DFT results

PbSnTe2(1 1 0) surface in P4/mmm (6.4 Å thick film) was studied in r²SCAN, where its ⟨dNN⟩ equals 2.945 Å, its z_max − z_min of the slab's atomic positions equals 3.328 Å and its minimum interatomic distance equals 2.893 Å.
Within DFT-LDA, As3Ga2In(1 0 0) surface in Imm2 (6.1 Å thick film) is found to have a ⟨dNN⟩ of 2.460 Å, a z_max − z_min of the slab's atomic positions of 4.678 Å and a minimum interatomic distance of 2.412 Å.
A two-dimensional (2D) nanosheet of Bi2Sb2SeTe5 in C2/m (2 ML) was studied in r²SCAN+D3(BJ), where its ⟨dNN⟩ equals 3.020 Å, its separation of the outermost nuclei along the surface normal equals 17.89 Å and its average layer spacing d_avg equals 10.40 Å.
Within GGA-PBEsol, the (0001) surface of Ni3S2 in R32 (9.3 Å film) is found to have a ⟨dNN⟩ of 2.191 Å, a z_max − z_min of the slab's atomic positions of 8.209 Å and a minimum interatomic distance of 2.149 Å.
AlBN2(1 0 0) surface in Pmn21 (7.1 Å thick film) was studied in GGA-PBEsol, where its ⟨dNN⟩ equals 1.601 Å, its z_max − z_min of the slab's atomic positions equals 5.998 Å and its minimum interatomic distance equals 1.430 Å.
Within GGA-PBEsol, the (100) surface of GaAl4P5 in Imm2 (7.7 Å film) is found to have a ⟨dNN⟩ of 2.333 Å, a z_max − z_min of the slab's atomic positions of 6.208 Å and a minimum interatomic distance of 2.319 Å.
Na3PSe4(1 0 0) surface in P-421c (11.0 Å thick film) was studied in GGA-PBE, where its ⟨dNN⟩ equals 2.515 Å, its z_max − z_min of the slab's atomic positions equals 10.26 Å and its minimum interatomic distance equals 2.214 Å.
Within GGA-PBEsol, rutile O2Os(0 0 1) surface (6.4 Å thick film) is found to have a ⟨dNN⟩ of 1.882 Å, a z_max − z_min of the slab's atomic positions of 4.611 Å and a minimum interatomic distance of 1.839 Å.
Within GGA-PBE, the (001) surface of FeCo4 in Immm (12.6 Å film) is found to have a ⟨dNN⟩ of 2.433 Å, a z_max − z_min of the slab's atomic positions of 11.09 Å and a minimum interatomic distance of 2.393 Å.
Within GGA-PBEsol, PdSi2Ti(1 1 0) surface in Pmc21 (8.8 Å thick film) is found to have a ⟨dNN⟩ of 2.457 Å, a z_max − z_min of the slab's atomic positions of 6.980 Å and a minimum interatomic distance of 2.375 Å.
Within GGA-PBEsol, a slab cut parallel to the (11-20) plane of AgAu (about 7 Å thick, with platinum in place of the outermost silver) is found to have a ⟨dNN⟩ of 2.681 Å, a separation of the outermost nuclei along the surface normal of 5.532 Å and a distance from a substituted site to the nearest host atom in the film of 2.642 Å.
LaMn2Si2(1 0 1) surface in I4/mmm (11.1 Å thick film) was studied in GGA-PBEsol, where its ⟨dNN⟩ equals 2.469 Å, its z_max − z_min of the slab's atomic positions equals 10.04 Å and its minimum interatomic distance equals 2.293 Å.